Simulation summary

| Formula | System | Theory | Remark | Thermochemical threshold E_th(0 K) [eV] |
|---|---|---|---|---|
| ZrCl(g) + e⁻ → Zr⁻(g) + Cl(g) | - | ωB97M-V//ωB97X-D3(BJ) | not checked against measurements; a ground state's spin is unsure; an atom's spin-orbit lowering may be too small | 4.35 |
| the gas-phase dissociative electron attachment e⁻ + TiF4(CO) → TiF3(CO)⁻ + F | - | B2GP-PLYP-D3(BJ)//ωB97X-D3(BJ) | not checked against measurements | 3.66 |
| the gas-phase dissociative electron attachment e⁻ + RhBr2 → RhBr + Br⁻ | - | CCSD(T)//ωB97X-D3(BJ) | not checked against measurements | -0.69 |
| gas-phase ion-pair process e⁻ + CF3CH2OCF2CHF2 → CHF2CF2OCH2⁺ + CF3⁻ + e⁻ | parent molecule: 1,1,2,2-tetrafluoroethyl 2,2,2-trifluoroethyl ether | B2GP-PLYP-D3(BJ)//ωB97X-D3(BJ) | not checked against measurements | 10.13 |
| dissociative attachment of a free electron to NHBr (gas phase, products NH⁻ and Br) | - | CCSD(T)//ωB97X-D3(BJ) | not checked against measurements | 1.78 |
| gas-phase ion-pair formation e⁻ + SnMe2(OH)2 → SnMe2(OH)⁺ + OH⁻ + e⁻ | - | PBE0-D3(BJ)//ωB97X-D3(BJ) | not checked against measurements | 8.93 |
| gas-phase dissociative ionization e⁻ + Fe(C4H6)(CO) → Fe(CO) + 1,3-C4H6⁺ + 2 e⁻ | ligand: butadiene | ωB97M-V//ωB97X-D3(BJ) | not checked against measurements; spin-contaminated; a ground state's spin is unsure | 11.09 |
| gas-phase dissociative ionization e⁻ + ZnCl(hfac) → Zn(hfac)⁺ + Cl + 2 e⁻ | hfac: hexafluoroacetylacetonato | ωB97M-V//ωB97X-D3(BJ) | not checked against measurements | 12.28 |
| dissociative electron ionisation of an isolated SnH2(AsH3) molecule into SnH(AsH3)⁺, atomic hydrogen and 2 outgoing electrons | - | ωB97M-V//ωB97X-D3(BJ) | not checked against measurements | 9.09 |
| gas-phase ion-pair formation e⁻ + RhCp(CO)(PF3) → Rh(CO)(PF3)⁺ + Cp⁻ + e⁻ | - | PBE0-D3(BJ)//ωB97X-D3(BJ) | not checked against measurements | 9.66 |
| ion-pair production in the gas phase (e + CaBr2 → CaBr⁺ + Br⁻ + e) | - | B2GP-PLYP-D3(BJ)//ωB97X-D3(BJ) | not checked against measurements | 7.06 |
| dissociative attachment of a free electron to BHI (gas phase, products BH⁻ and I) | - | r2SCAN-D4//ωB97X-D3(BJ) | not checked against measurements | 2.85 |
| gas-phase dissociative electron attachment e⁻ + AlMe2(SiMe3) → AlMe2 + SiMe3⁻ | - | ωB97M-V//ωB97X-D3(BJ) | not checked against measurements | 2.10 |
| gas-phase dissociative electron attachment e⁻ + SnMe2Br2 → SnMe2Br + Br⁻ | - | ωB97M-V//ωB97X-D3(BJ) | not checked against measurements | 0.18 |
| the gas-phase dissociative electron attachment e⁻ + Co(SiCl3)(CO) → Co(SiCl3)⁻ + CO | - | r2SCAN-D4//ωB97X-D3(BJ) | not checked against measurements; a ground state's spin is unsure | 0.04 |
| the gas-phase dissociative electron attachment e⁻ + SiF2Cl → SiFCl + F⁻ | - | B2GP-PLYP-D3(BJ)//ωB97X-D3(BJ) | not checked against measurements | 1.25 |
| OsF + F⁺ + 2e⁻ channel in the electron ionization of gas-phase OsF2 | - | B2GP-PLYP-D3(BJ)//ωB97X-D3(BJ) | not checked against measurements; includes a large, rough spin-orbit shift | 22.53 |
| dissociative electron ionisation of an isolated CS molecule (products: C, S⁺, 2 e⁻) | - | PBE0-D3(BJ)//ωB97X-D3(BJ) | not checked against measurements | 17.61 |
| gas-phase dissociative electron attachment e⁻ + Hf(NMe2)3(OH) → Hf(NMe2)2(OH) + NMe2⁻ | - | PBE0-D3(BJ)//ωB97X-D3(BJ) | not checked against measurements | 3.51 |
| gas-phase dissociative electron attachment e⁻ + MoCp2Br → MoCp2 + Br⁻ | - | PBE0-D3(BJ)//ωB97X-D3(BJ) | not checked against measurements | -0.32 |
| H atom loss on electron ionization of gaseous SiH3(OCH2CF3) leaving a rearranged SiH2(OCH2CF3)⁺ cation and 2 free electrons | - | r2SCAN-D4//ωB97X-D3(BJ) | not checked against measurements | 10.26 |
| ion-pair production in the gas phase (e + NFCl2 → NFCl⁺ + Cl⁻ + e) | - | ωB97M-V//ωB97X-D3(BJ) | not checked against measurements | 8.58 |
| the gas-phase dissociative ionization e⁻ + FeF(CO) → FeF⁺ + CO + 2 e⁻ | - | PBE0-D3(BJ)//ωB97X-D3(BJ) | not checked against measurements | 9.63 |
| reaction Mo(PH3)(g) + e⁻ → Mo⁺(g) + PH3(g) + 2e⁻ | - | PBE0-D3(BJ)//ωB97X-D3(BJ) | not checked against measurements; a species has a lower, rearranged form | 7.42 |